Simulation summary

Co3 Fe2 Ge1 in P$\bar{3}$m1, (10$\bar{1}$0) facet, t$_{film}$ = 13.8 Å; r²SCAN (remark: doubtful: it includes the strain energy of another functional's geometry); surface energy: 2.62 J/m²
Mg1 N4 W1 Zn2 in I$\bar{4}$2m, (100) facet, t$_{film}$ = 9.4 Å; r²SCAN+rVV10+SOC (remark: doubtful: it includes the strain energy of another functional's geometry); surface energy: 2.53 J/m²
Ag4 Pd3 in Immm, (010) facet, t$_{film}$ = 7.9 Å; EAM (force field); surface energy: 1.21 J/m²
Pt1 Sn6 Sr2 in P$\bar{3}$m1, (0001) facet, t$_{film}$ = 18.0 Å; BEEF-vdW (remark: doubtful: it includes the strain energy of another functional's geometry); surface energy: 0.58 J/m²
As1 Rh1 Zr1 in Pnma, (010) facet, t$_{film}$ = 7.8 Å; r²SCAN; surface energy: 2.03 J/m²
C2 N1 Zr6 in P4$_{2}$/mnm, (001) facet, t$_{film}$ = 10.0 Å; HSE (remark: doubtful: it includes the strain energy of another functional's geometry); surface energy: 2.66 J/m²
Ag1 Au2 Mn1 in I$\bar{4}$m2, (100) facet, t$_{film}$ = 4.0 Å; HSE (remark: doubtful: it includes the strain energy of another functional's geometry); surface energy: 1.07 J/m²
Ba1 Co2 F6 in P$\bar{3}$1m, (11$\bar{2}$0) facet, t$_{film}$ = 8.0 Å; GGA-PBEsol; surface energy: 0.47 J/m²
IrRh2 in I41/amd, (001) surface, 5.7 Å film; HSE (remark: doubtful: it includes the strain energy of another functional's geometry); surface energy: 3.05 J/m²
C3 Hf2 Mo2 in C2/m, (001) facet, t$_{film}$ = 15.6 Å; PET-MAD-S 1.6 (machine-learned potential); surface energy: 2.24 J/m²
perovskite LuGaO$_{3}$ in Pnma, (001) facet, t$_{film}$ = 10.3 Å; GGA-PBEsol; surface energy: 1.54 J/m²
Ni5 Si2 in Cccm, (110) facet, t$_{film}$ = 10.0 Å; r²SCAN+rVV10; surface energy: 2.24 J/m²
Mn1 Ni2 in I4$_{1}$/amd, (001) facet, t$_{film}$ = 10.8 Å; r²SCAN; surface energy: 2.09 J/m²
Zr4CoPt in I422, (100) surface, 13.0 Å film; HSE (remark: doubtful: it includes the strain energy of another functional's geometry); surface energy: 1.86 J/m²
Ge4 Ni1 in P4/nbm, (101) facet, t$_{film}$ = 7.6 Å; DFT-LDA (remark: doubtful: it includes the strain energy of another functional's geometry); surface energy: 0.74 J/m²
Pb1 Yb1 in P4/mmm, (101) facet, t$_{film}$ = 11.0 Å; r²SCAN+D3(BJ) (remark: doubtful: it includes the strain energy of another functional's geometry); surface energy: 0.83 J/m²
Sc5SbTe4 in I4/m, (100) surface, 9.2 Å film; vdW-DF-cx (remark: doubtful: it includes the strain energy of another functional's geometry); surface energy: 0.81 J/m²
Ag1 Hg1 I1 S1 in P2$_{1}$2$_{1}$2$_{1}$, (010) facet, t$_{film}$ = 11.3 Å; PET-OMat-S (machine-learned potential); surface energy: 0.06 J/m²
Mg5Ga4Al4 in I4/m, (100) surface, 7.7 Å film; HSE (remark: doubtful: it includes the strain energy of another functional's geometry); surface energy: 0.87 J/m²
C2 Hf1 Ta1 in P4/nmm, (100) facet, t$_{film}$ = 6.4 Å; HSE12s (remark: doubtful: it includes the strain energy of another functional's geometry); surface energy: 3.82 J/m²
Co1 Ge2 Pd1 Si2 in R3m, (11$\bar{2}$0) facet, t$_{film}$ = 5.9 Å; vdW-DF-cx (remark: doubtful: it includes the strain energy of another functional's geometry); surface energy: 1.35 J/m²
Ba3 P4 Zn2 in C2/m, (010) facet, t$_{film}$ = 4.3 Å; GGA-PBEsol; surface energy: 0.72 J/m²
Nb4 Ti1 in C2/m, (100) facet, t$_{film}$ = 13.4 Å; PET-MAD-S 1.6 (machine-learned potential); surface energy: 2.56 J/m²
Ba1 Bi2 Ca1 Hg1 in Cmc2$_{1}$, (010) facet, t$_{film}$ = 9.3 Å; HSE (remark: doubtful: it includes the strain energy of another functional's geometry); surface energy: 0.44 J/m²
Pb3Sn2S2Te3 in Cm, (010) surface, 6.5 Å film; r²SCAN (remark: doubtful: it includes the strain energy of another functional's geometry); surface energy: 0.39 J/m²
Au2 C1 N1 V4 in P$\bar{3}$m1, (10$\bar{1}$0) facet, t$_{film}$ = 12.6 Å; HSE (remark: doubtful: it includes the strain energy of another functional's geometry); surface energy: 2.54 J/m²
D019 Fe3Ga in P63/mmc, (10-10) surface, 13.2 Å film; HSEsol (remark: doubtful: it includes the strain energy of another functional's geometry); surface energy: 1.77 J/m²
Cs2 S4 Sr1 Zn2 in C2/m, (010) facet, t$_{film}$ = 8.1 Å; optB88-vdW (remark: doubtful: it includes the strain energy of another functional's geometry); surface energy: 0.62 J/m²
Ir2 Mg1 Sc3 in P4/mmm, (110) facet, t$_{film}$ = 8.8 Å; rev-vdW-DF2 (remark: doubtful: it includes the strain energy of another functional's geometry); surface energy: 1.51 J/m²
Ba1 Cu2 Si1 in Pmmn, (100) facet, t$_{film}$ = 6.2 Å; r²SCAN; surface energy: 0.90 J/m²
Au1 Ba2 P1 in Fm$\bar{3}$m, (110) facet, t$_{film}$ = 13.8 Å; GGA-PBEsol; surface energy: 0.56 J/m²
Ag2 Al1 La8 in C2/m, (110) facet, t$_{film}$ = 9.8 Å; GGA-PBEsol; surface energy: 0.96 J/m²